First-principles data

| Formula | Symmetry | Case | Theory | Remark | Result |
|---|---|---|---|---|---|
| hexagonal Sc3C2Sb | No. 194 | neutral Sc vacancy (V_{Sc}) (3-fold site), 36-atom simulation cell, with respect to the elemental phases | hybrid DFT (HSE06) | doubtful: it includes the strain energy of another functional's geometry | defect formation energy 6.84 eV |
| rhombohedral Ti2Ru4PtAl3 | No. 160 | - | DFT (r2SCAN) | - | volume 13.9 Å³ per atom |
| orthorhombic Eu3GaO6 | No. 36 | neutral Xe interstitial (Xe_{i}), 40-atom simulation cell | hybrid DFT (HSE06) | - | calculated widest gap near the Fermi level 2.196 eV; calculated gap between filled and empty levels 2.196 eV; net spin moment of the cell 72 μB; largest spin moment on one atom 5.960 μB |
| ScBr3 | - | 2D sheet | r²SCAN+rVV10 | - | ionization potential 7.66 eV |
| L1₁-ordered PtCu | - | Cd atom occupying a Pt lattice site (Cd_{Pt}), doped with 6.25% cadmium | DFT (PBEsol) | - | density of states within about 0.4 eV of the Fermi level 0.504 states/eV per atom |
| triclinic GaPb7S4Te4 | No. 1 | pair arrangement: intermediate | DFT (PBEsol) | - | shortest distance between the two Ga atoms 4.537 Å |
| AuAsTe | - | (010) film, about 8 Å thick (on the ordered crystal's own axes) | HSE03 | - | density of states within about 0.2 eV of the Fermi level 0.285 states/eV per atom |
| monoclinic Ge5Te6 | No. 12 | In atom occupying a Ge lattice site (In_{Ge}) (site 2 of 3), 1 in every 15 substituted | rVV10 | - | density of states within about 0.4 eV of the Fermi level 0.495 states/eV per atom |
| ordered Sr0.5Ca0.5Ag | - | slab cut parallel to the (110) plane, thickness ~11 Å, Mg replacing the outermost Ca atoms | DFT (PBEsol) | - | work function 2.83 eV |
| orthorhombic ScHfPt4Si2 | No. 38 | Ge atom occupying a Si lattice site (Ge_{Si}) (next to 3 Hf and 6 Pt), doped with 25% germanium | DFT (r2SCAN) | - | density of states within about 0.4 eV of the Fermi level 0.315 states/eV per atom |
| V4Pd5 | - | (001) film, about 7 Å thick, with Ag for the outermost Pd | DFT (PBEsol) | - | mean distance to the nearest neighbour 2.500 Å; height between the outermost atoms 5.964 Å; distance from a replaced site to the nearest atom of the rest of the film 2.704 Å |
| monoclinic Pb7S4Se3 | No. 12 | - | hybrid DFT (HSE06) | - | calculated widest gap near the Fermi level 0.775 eV; calculated gap between filled and empty levels 0.775 eV |